Computed values

When the Lu–F complex (Lu<sub>Hf</sub>–F<sub>O</sub>) in monoclinic HfO<sub>2</sub> (charge -1, spin 1/2, on the O site with 3 Hf at a mean 2.08 Å, about C1 symmetry, nucleus: Lu with 6 O at 2.14 to 2.32 Å and 1 F at 2.23 Å, part of the defect, 4.22 Å from the atom with the most spin) is calculated with HSE06 (remark: the isotropic part lacks core polarization), the smallest-magnitude principal ¹⁷⁵Lu hyperfine value is 0.07 MHz, the principal ¹⁷⁵Lu hyperfine value (middle in size) is -0.30 MHz and the principal ¹⁷⁵Lu hyperfine value (largest in size) is -0.38 MHz.